Simulation summary

r²SCAN+rVV10 run on thiospinel V2CuS4 finished: net magnetic moment = 0.43 μB/atom